First-principles data

* (110) Sc3TiIr4 surface (P4/mmm), 8.7 Å thick film: HISS DOS within ~0.2 eV of EF 0.430 states/eV per atom
* (110) W surface (Pm-3n), 15.1 Å thick film: rev-vdW-DF2 DOS within ~0.2 eV of EF 0.787 states/eV per atom
* (100) SrAg2GeSi surface (I4mm), 6.6 Å thick film: rev-vdW-DF2 DOS within ~0.2 eV of EF 0.398 states/eV per atom
* Sc4PtCu2Al (R-3m): hybrid DFT (HSE06) DOS within ~0.2 eV of EF 0.578 states/eV per atom
* (110) MnFe3PtNi3 surface (P4mm), 5.5 Å thick film: hybrid DFT (HSE06) DOS within ~0.2 eV of EF 0.303 states/eV per atom, spin polarization near EF -6.82 %, largest local magnetic moment (spin contribution) 4.313 μB
* (001) Rh2Zn surface (I4/mmm), 5.5 Å thick film: v2-sregTM DOS within ~0.2 eV of EF 2.350 states/eV per atom
* Nb2PdAl3 (P63/mmc), (10-10) surface, 13.5 Å film: DFT (PBEsol) DOS within ~0.2 eV of EF 0.601 states/eV per atom
* bcc V: HSE12 DOS within ~0.2 eV of EF 1.191 states/eV per atom, Fermi velocity averaged over the Fermi surface 5.712 10⁵ m/s
* Y3NiIn2Ga3 (P-62m), (10-10) surface, 6.1 Å film: DFT (r2SCAN) DOS within ~0.2 eV of EF 0.783 states/eV per atom
* BaAg2GaSn (P4/nmm), (100) surface, 4.7 Å film: hybrid DFT (HSE06) DOS within ~0.2 eV of EF 0.406 states/eV per atom
* (100) MgLaRhSi2 surface (I-4m2), 10.3 Å thick film: vdW-DF3-opt1 DOS within ~0.2 eV of EF 0.609 states/eV per atom
* NbRh (P21/m), (010) surface, 9.1 Å film: DFT (PBEsol) DOS within ~0.2 eV of EF 1.141 states/eV per atom
* Ru4AuAl5 (P4/mmm), (110) surface, 6.4 Å film: DFT (PBEsol) DOS within ~0.2 eV of EF 0.803 states/eV per atom
* (10-10) Mg3Y2Cu surface (P63/mmc), 15.2 Å thick film: hybrid DFT (HSE06) DOS within ~0.2 eV of EF 0.647 states/eV per atom
* HfTiGe (I4/mmm): hybrid DFT (HSE06) DOS within ~0.2 eV of EF 0.674 states/eV per atom
* (0001) Ta surface (P63/mmc), 9.3 Å thick film: hybrid DFT (HSE06) DOS within ~0.2 eV of EF 0.820 states/eV per atom
* (10-11) hexagonal close-packed Ti surface, 6.6 Å thick film: HISS DOS within ~0.2 eV of EF 0.866 states/eV per atom
* (110) TaPt2 surface (I4/mmm), 7.2 Å thick film: hybrid DFT (HSE06) DOS within ~0.2 eV of EF 0.463 states/eV per atom
* Hf2ZrN (Cmmm): hybrid DFT (HSE06) DOS within ~0.2 eV of EF 0.323 states/eV per atom, Fermi velocity averaged over the Fermi surface 5.287 10⁵ m/s
* (100) CoPt5 surface (Cmmm), 7.7 Å thick film: HSE03 (remark: doubtful: the cells may be in different spin or electronic states, so their differences needn't come from the stated change) DOS within ~0.2 eV of EF 0.609 states/eV per atom, spin polarization near EF 5.29 %, largest local magnetic moment (spin contribution) 2.609 μB
* Ti4GeSi (P4/mcc), (101) surface, 9.6 Å film: optB86b-vdW DOS within ~0.2 eV of EF 0.884 states/eV per atom
* (110) AgInBi surface (F-43m), 7.2 Å thick film: hybrid DFT (HSE06) (remark: doubtful) DOS within ~0.2 eV of EF 0.442 states/eV per atom
* BaYPt2 (P4/mmm), (110) surface, 10.1 Å film: PBEsol+SOC (remark: doubtful) DOS within ~0.2 eV of EF 0.478 states/eV per atom
* YTi2Co2 (I4/mmm): r2SCAN+rVV10 DOS within ~0.2 eV of EF 0.735 states/eV per atom
* (110) Fe6CoPt2Ni surface (P4mm), 7.7 Å thick film: hybrid DFT (HSE06) DOS within ~0.2 eV of EF 0.264 states/eV per atom, spin polarization near EF -25.00 %, largest local magnetic moment (spin contribution) 3.552 μB
* (100) La2Sc2Sb2P surface (I4/mmm), 12.0 Å thick film: r2SCAN+SOC DOS within ~0.2 eV of EF 1.004 states/eV per atom
* (110) Mn2Ni4Zn3 surface (C2/m), 9.9 Å thick film: DFT (r2SCAN) DOS within ~0.2 eV of EF 0.513 states/eV per atom, spin polarization near EF -22.03 %, largest local magnetic moment (spin contribution) 4.063 μB
* LaY4Au5 (P4/mmm), (110) surface, 5.0 Å film: r2SCAN+SOC DOS within ~0.2 eV of EF 0.874 states/eV per atom
* MnRhPtAl (F-43m), (110) surface, 4.3 Å film: DFT (r2SCAN) DOS within ~0.2 eV of EF 0.400 states/eV per atom, spin polarization near EF 5.24 %, largest local magnetic moment (spin contribution) 4.198 μB
* (110) Ta5W3 surface (P4/mmm), 11.4 Å thick film: hybrid DFT (HSE06) DOS within ~0.2 eV of EF 0.650 states/eV per atom
* (010) Cu2InSe2S surface (Cc), 17.6 Å thick film: DFT (r2SCAN) DOS within ~0.2 eV of EF 0.576 states/eV per atom
* (110) Ti3CN2 surface (Cmcm), 8.0 Å thick film: DFT (r2SCAN) DOS within ~0.2 eV of EF 0.278 states/eV per atom